Computed values

With r²SCAN+rVV10, we obtain for tetragonal La₄CaS₅ [I4/m, no. 87] an unscreened plasma frequency of 4.29 eV, a root mean square (RMS) electron velocity on the Fermi surface of 6.27 ×10⁵ m/s, a λ × ρ0 of 17.9 ×10⁻¹⁶ Ω m², a lowest free-carrier plasma energy of 3.98 eV, a highest plasma frequency ωp in any direction of 4.84 eV and a product of resistivity and electron mean free path along the most favourable axis of 14.3 ×10⁻¹⁶ Ω m².
With r²SCAN, we obtain for trigonal FeMnCr [P3m1, no. 156] an unscreened plasma frequency of 4.41 eV, a root mean square (RMS) electron velocity on the Fermi surface of 3.82 ×10⁵ m/s, a λ × ρ0 of 10.2 ×10⁻¹⁶ Ω m², a lowest free-carrier plasma energy of 3.85 eV, a highest plasma frequency ωp in any direction of 5.35 eV and a product of resistivity and electron mean free path along the most favourable axis of 7.10 ×10⁻¹⁶ Ω m².